First-principles data

formula; space group; method; formation energy [eV per atom]
BaMgNH; R-3m; DFT-r2SCAN; -0.6
Ca2MnSbO6; P-1; DFT-r2SCAN; -2.5